First-principles data

We ran DFT (r2SCAN) on NaRhSi (P4/nmm, #129) and found that its maximum phonon frequency ω_max at the Gamma point (no NAC) is 350 cm⁻¹.
When Ag2Ru2O7 (Fd-3m, #227) is calculated with DFT (r2SCAN), the maximum phonon frequency ω_max at the Gamma point (no NAC) is 749 cm⁻¹.